formula, space group, method, result
Ga2AlSb3, I-4m2, r2SCAN+rVV10 and r2SCAN, strongest infrared line 311 cm-1; strongest infrared line's intensity 294 km/mol; total infrared intensity 801 km/mol; highest polar longitudinal frequency 341 cm-1
CaAsP, C2, r2SCAN, refractive indices for light polarised (at θ = 56° from z and φ = 0° from x) 3.030; refractive indices for light polarised (at θ = 34° from z and φ = 180° from x) 3.565; refractive indices for light polarised (along b) 3.718